First-principles data

Calculations on the (011̄2) hexagonal beryllium surface (P6₃/mmc, hexagonal) (uppermost Be atom of the reconstructed surface, 2.26 × 10.60 Å in-plane cell, 15.8 Å slab cleaved across a 0.44 Å interlayer gap) with DFT-r2SCAN yield a nearest-neighbour Be-Be distance of 2.123 Å.